DFT results

We ran DFT (LDA) on a 2D sheet of H3OBr (remark: doubtful) and found that its ionization potential (IP) is 7.8 eV.
When a 2D sheet of PtS2Cl2 (space group C2/m, monoclinic) (4L) is calculated with HSE06+D3, the ionization potential (IP) is 7.4 eV.
We ran DFT (LDA) on the (010) surface of Zn5S2SeTe2 (space group Cm, monoclinic) (8.1-Å-thick slab) and found that its ionization potential (IP) is 5.9 eV.
When the (110) surface of Al2PAs (space group I-42d) (7.9 Å film) is calculated with HLE16, the ionization potential (IP) is 6.9 eV.
When the (100) surface of Li2BaSiTe4 (space group I-42m, tetragonal) (7.5-Å-thick slab) is calculated with SOGGA, the ionization potential (IP) is 5.5 eV.
When the (010) surface of AgSbTe2 (silver antimony telluride) (space group C2/m, monoclinic) (8.6-Å-thick slab) is calculated with DFT-PBEsol, the ionization potential (IP) is 4.1 eV.
When the (100) surface of Ra2TeF2 (space group I4/mmm) (8.9 Å film) is calculated with HSEsol, the ionization potential (IP) is 2.8 eV.
When the (11-20) surface of Li2Nb2Se3S (space group P3m1) (5.2 Å film) is calculated with DFT-r2SCAN, the ionization potential (IP) is 4.6 eV.
We ran DFT-PBEsol on a sheet of InTaOBr4 (space group C2) (2 layers) and found that its ionization potential (IP) is 6.2 eV.
When the (001) surface of K2CdSnS4 (space group I-42m, tetragonal) (10.1-Å-thick slab) is calculated with TASK, the ionization potential (IP) is 5.8 eV.
When the (010) surface of In3Al2P5 (space group Cm, monoclinic) (4.0-Å-thick slab) is calculated with DFT-PBEsol, the ionization potential (IP) is 5.7 eV.
When the (010) surface of IrSbS (space group Pca21, orthorhombic) (12.0-Å-thick slab) is calculated with DFT-r2SCAN, the ionization potential (IP) is 5.0 eV.